Computed values

PtSSe in P21/m was studied in r2SCAN+D3(BJ), where its volume equals 19.9 Å³/atom.
Within rVV10, Ta substituting for W (site 1 of 3) in W3MoSe7Te in Cm (1 in 6) is found to have a lattice constant a of 27.24 Å, a lattice constant b of 3.405 Å, a lattice constant c of 5.884 Å, a mean distance from the doped site to its 6 nearest neighbours of 2.657 Å and a change in volume per atom of 0.671 %.
Within BLYP, Pb4S2SeTe in R3m (remark: doubtful: it includes the strain energy of another functional's geometry) is found to have a formation energy of -0.59 eV/atom.
Within r²SCAN, I at the S position (next to 1 Pt and 2 Zr) in a sheet of ZrPtS2Se2 (12.5% I) (remark: doubtful) is found to have an ionization potential of 5.67 eV.
La at the Zr position in BaZrO3 in I4/mcm (1 in 6) was studied in PBE, where its net spin moment of the cell equals 1 μB and its largest spin moment on one atom equals 0.183 μB.
a (010)-oriented TiTaSi4 surface in Amm2 (3.5 Å film) was studied in r2SCAN+SOC, where its density of states within about 0.2 eV of the Fermi level equals 0.737 states/eV per atom.
Within PBE, RbNaMg2F6 in P4/mmm is found to have a volume of 13.1 Å³/atom.
Within LDA, a neutral vacancy on the Ga sublattice in GaAlAsSb in R3m (under +0.8% of biaxial strain in the (0001) plane (on the ordered crystal's own axes), 28-atom cell, from the pure elements) (remark: doubtful: it includes the strain energy of another functional's geometry) is found to have a formation energy of 2.59 eV.
A neutral Ge vacancy (site 1 of 2) in Si2CGe in P3m1 (32-atom cell, from the pure elements) was studied in PET-OMat-S (machine-learned potential), where its formation energy equals -1.60 eV.
Ag2Cu3NiSn2 in Amm2 was studied in PBEsol, where its lattice constant a equals 4.369 Å, its lattice constant b equals 5.511 Å and its lattice constant c equals 10.04 Å.
Within PBE+D3(BJ), ZB GaAs is found to have a longitudinal speed of sound in a polycrystal of 4.906 km/s, a transverse speed of sound in a polycrystal of 2.826 km/s and an elastic Debye temperature of 327.7 K. As measured, it has a longitudinal speed of sound of 5150 m/s, a transverse speed of sound of 3.35 km/s (single crystal, 300 K, piezoelectrically active shear mode) and a Debye temperature of 360 K (zinc blende, calorimetric).
A sheet of HfSTe was studied in PBE (remark: doubtful: the k-mesh, or the interpolation on it, may be too coarse), where its lattice constant a equals 3.779 Å, its mean distance to the nearest neighbour equals 2.667 Å, its height between the outermost atoms equals 3.236 Å and its mean distance from Te to its 3 nearest neighbours equals 2.908 Å.
A two-dimensional crystal of Sn3S2Se4 in Cm (1 layer) was studied in LDA (remark: doubtful), where its electron affinity equals 5.26 eV.
Within r²SCAN, Ta2SiGe in Pmm2 is found to have a lattice constant a of 3.249 Å, a lattice constant b of 4.018 Å and a lattice constant c of 5.000 Å.
Within PBEsol, In3P2As in Imm2 is found to have a bulk modulus of 63 GPa.
Within PET-OMat-S (machine-learned potential), a (0001)-oriented MnCo2 surface in P-3m1 (11.9 Å film) is found to have a surface energy of 2.16 J/m2.
Within PET-OMat-S (machine-learned potential), the (010) surface of ZrPtSi2 in Pmc21 (6.9 Å film) is found to have a surface energy of 2.06 J/m2.
Within PET-OMat-S (machine-learned potential), Sn at the Sb position (site 1 of 5) in Ga2Al3Sb5 in Cm (1 in 15) is found to have a substitution energy of 0.58 eV.
Within LDA, Cd at the Al position (next to 12 Al) in ZnAl2 in P-3m1 (1 in 16) (remark: doubtful: it includes the strain energy of another functional's geometry) is found to have a substitution energy of 0.51 eV.
Within PBE, a (10-10)-oriented Zr2CO surface in R-3m (4.7 Å film) is found to have a work function of 3.77 eV.
Within r2SCAN+D3(BJ), a two-dimensional crystal of ZrSn2S6 in C2/m (2 layers) is found to have a hole mass (harmonic mean over directions) of 0.417 m_e.
A sheet of InSe in R3m (1 layer) was studied in PBE0@PBE, where its calculated smallest direct gap equals 3.122 eV. Experimentally, bulk InSe (rhombohedral, R3m) has a smallest direct gap of 1.35 eV.
A two-dimensional crystal of Sb4Se3Te3 in Pm (1 layer) was studied in r2SCAN+D3(BJ), where its formation energy equals -0.12 eV/atom.
A slab cut parallel to the (100) plane of OsSb2 (about 9 Å thick, with As for the outermost Sb) was studied in HSEsol (remark: doubtful: this k-mesh is coarse for a metal), where its work function equals 5.10 eV.